DFT results

CuNb2Sb3 [P-4m2], +1.5% uniaxial strain along [001], other dimensions held | PET-MAD-S 1.6 (machine-learned potential) | E_strained − E_unstrained: 2.640 meV per atom | σ_uniaxial (tensile > 0): 2.781 GPa
zinc-blende BP [F-43m], -0.8% uniaxial strain along [001] | PET-MAD-S 1.6 (machine-learned potential) | E_strained − E_unstrained: 0.672 meV per atom | σ_uniaxial (tensile > 0): -2.331 GPa
cubic perovskite SrFeO3 [Pm-3m], +4.5% uniaxial strain along [001] | MACE-MPA-0 (machine-learned potential) | E_strained − E_unstrained: 12.32 meV per atom | σ_uniaxial (tensile > 0): 6.985 GPa
In2GaAlSb3As [P1], +2% biaxial strain in the (001) plane | DFT (LDA) | E_strained − E_unstrained: 5.413 meV per atom | mean in-plane stress σ_∥ (positive = tensile): 1.422 GPa
SrLaO4 [Cm, No. 8], +0.75% isotropic strain within the (100) plane | DFT-PBEsol | E_strained − E_unstrained: 0.493 meV per atom | mean in-plane stress σ_∥ (positive = tensile): 0.613 GPa
Ca2SnSe2S [Imm2, No. 44], +1.5% isotropic strain within the (001) plane | DFT-r2SCAN | E_strained − E_unstrained: 3.768 meV per atom | mean in-plane stress σ_∥ (positive = tensile): 1.533 GPa
Cs3K2AuSb2 [R-3m, No. 166], +2.4% isotropic strain within the (0001) plane | DFT-r2SCAN | E_strained − E_unstrained: 5.733 meV per atom | mean in-plane stress σ_∥ (positive = tensile): 0.878 GPa
KSrRhF6 [P312, No. 149], +1% isotropic strain within the (11-20) plane | DFT (LDA) | E_strained − E_unstrained: 0.569 meV per atom | mean in-plane stress σ_∥ (positive = tensile): 0.563 GPa
anti-ReO3 Cu3N, +0.8% isotropic strain within the (110) plane | MS-B86bl | E_strained − E_unstrained: 0.530 meV per atom | mean in-plane stress σ_∥ (positive = tensile): 1.273 GPa
2H-GaS, +3% uniaxial deformation along [11-20] | rVV10 | E_strained − E_unstrained: 5.568 meV per atom | σ_uniaxial (tensile > 0): 2.592 GPa
HgZnSSe [R3m, No. 160], -1% isotropic strain within the (0001) plane | DFT-PBEsol | E_strained − E_unstrained: 1.460 meV per atom | mean in-plane stress σ_∥ (positive = tensile): -0.990 GPa
CsTiO6Cl [P312, No. 149], +2.4% isotropic strain within the (0001) plane | r²SCAN-L | E_strained − E_unstrained: 11.35 meV per atom | mean in-plane stress σ_∥ (positive = tensile): 5.080 GPa
Cs2CoS2F [P-3m1], +1.5% uniaxial strain along [0001] | DFT-r2SCAN | E_strained − E_unstrained: 1.430 meV per atom | σ_uniaxial (tensile > 0): 1.387 GPa
ilmenite-type ZnSnO3, uniaxial ε_[0001] = +3.6%, ε_⊥ = 0 | PET-MAD-S 1.6 (machine-learned potential) | E_strained − E_unstrained: 9.901 meV per atom | σ_uniaxial (tensile > 0): 7.514 GPa
V2Ni2PtPd [Pmm2], -1.5% biaxial strain in the (100) plane, other dimensions held | CHGNet 0.3.0 (machine-learned potential) | E_strained − E_unstrained: 8.169 meV per atom | mean in-plane stress σ_∥ (positive = tensile): -7.233 GPa
BaMgPd2Zn2 [P-3m1, No. 164], +0.5% isotropic strain within the (11-20) plane | PET-OMat-S (machine-learned potential) | E_strained − E_unstrained: 0.273 meV per atom | mean in-plane stress σ_∥ (positive = tensile): 0.381 GPa
InGa5P5Sb [P3m1, No. 156], (0001)-plane biaxial strain: +2.4%, cell clamped out of plane | SevenNet-0 (machine-learned potential) | E_strained − E_unstrained: 10.66 meV per atom | mean in-plane stress σ_∥ (positive = tensile): 2.899 GPa
In3GaN4 [I-42m, No. 121], (001)-plane biaxial strain: +3%, cell clamped out of plane | DFT-r2SCAN | E_strained − E_unstrained: 24.14 meV per atom | mean in-plane stress σ_∥ (positive = tensile): 8.621 GPa
ZnHgSe2 [Cm], +2% uniaxial strain along [001] | DFT (LDA) | E_strained − E_unstrained: 1.805 meV per atom | σ_uniaxial (tensile > 0): 1.186 GPa
BaCaAs2 [P-6m2, No. 187], -2% uniaxial deformation along [1-100] | DFT (LDA) | E_strained − E_unstrained: 2.096 meV per atom | σ_uniaxial (tensile > 0): -1.120 GPa
BaSrBi10 [C2/m, No. 12], [010], [100] shear strain component = +6.75% | DFT-HSE06 (remark: doubtful) | E_strained − E_unstrained: 4.901 meV per atom
NaCl-type MgTe, +1.5% isotropic strain within the (001) plane | DFT-r2SCAN | E_strained − E_unstrained: 3.705 meV per atom | mean in-plane stress σ_∥ (positive = tensile): 1.456 GPa
In2Ga2S3Se [R3m, No. 160], +2% isotropic strain within the (0001) plane | r²SCAN+D3(BJ)+SOC | E_strained − E_unstrained: 6.566 meV per atom | mean in-plane stress σ_∥ (positive = tensile): 2.064 GPa
RbHS [Cmcm, No. 63], +2% isotropic strain within the (001) plane | DFT-r2SCAN | E_strained − E_unstrained: 1.426 meV per atom | mean in-plane stress σ_∥ (positive = tensile): 0.431 GPa